* alpha-germanium monotelluride (R3m): BLYP (remark: doubtful: it includes the strain energy of another functional's geometry) formation energy 0.04 eV per atom; vs measured: formation enthalpy = -7.8 kcal/mol (298 K)
* Cu2AlN2I (I-4m2): PBE+D3(BJ) (remark: doubtful: it includes the strain energy of another functional's geometry) formation energy -0.06 eV per atom
* GaS (R-3m): PBE+D3(BJ) formation energy -0.73 eV per atom; vs measured: GaS (P63/mmc): formation enthalpy = -209.3 kJ/mol (298 K)
* PtNiGeSi (P4mm): PBE formation energy -0.35 eV per atom